First-principles data

Task: estimate the HSE06 on a learned potential's paths result for Ca migration by the vacancy mechanism in CaCuO2 in P4/mmm (charge: 2, path: the easiest).
Answer: migration barrier 1.42 eV